First-principles data

MgZnTe2 [P3m1], -1.6% (0001) biaxial strain / DFT-PBEsol / strain normal to the (0001) plane: 1.108 %
WMo2N3 [P6_3/mmc], -0.8% (0001) biaxial strain / DFT-PBEsol / strain normal to the (0001) plane: 0.477 %
AlBN2 [R3m], +1% (0001) biaxial strain / HSE06@PBE / calculated band gap: 4.51 eV
Zr2WMoS8 [Pm], +2% biaxial strain in the (001) plane / GFN1-xTB (tight binding) (remark: doubtful: it relaxed to a cell whose proportions differ from the given one's by over 8%) / energy relative to the unstrained cell: 8.227 meV/atom / mean in-plane stress, positive in tension: 3.306 GPa